Calculations on N1 Na1 Sn1 (No. 186) with HSE yield a calculated lowest direct bandgap of 2.24 eV.